{"formula": "Ca3NiGa3", "sg": "P-1", "case": "Zr substitutional on Ca (Zr_Ca) (next to 6 Ga and 2 Ni), 1-in-12 replacement", "xc": "HSE06", "electronic DOS in a window of about ±0.4 eV centered on the Fermi energy [states/eV per atom]": 0.463}